crystal, case, theory, remark, Arrhenius activation energy of the reaction from the adsorbed state (250 °C) [eV], log10 of the rate constant of the reaction from the adsorbed state in s⁻¹ (250 °C)
clean (100)-oriented TiN surface, "reaction [C4H10O3P]* + Ru(PhEt)(Et-chd) → [C4H10O3P]Ru(PhEt)* + Et-chd (Ru(PhEt)(Et-chd) = (1-ethyl-1,4-cyclohexadiene)(ethylbenzene)ruthenium) at a full inhibitor layer of butylphosphonic acid (bound by BuPO3H2 → PC4H10O3* + ½ H2; 5.6 per nm²), less one molecule per cell,, 1.78 nm² cell, gas at 10 Pa", transition-state theory on rev-vdW-DF2//r2SCAN+rVV10, "not checked against measurements; from a constrained structure, not a true saddle; its electronic state is in doubt; with estimated vibrations", 6.03, -44.2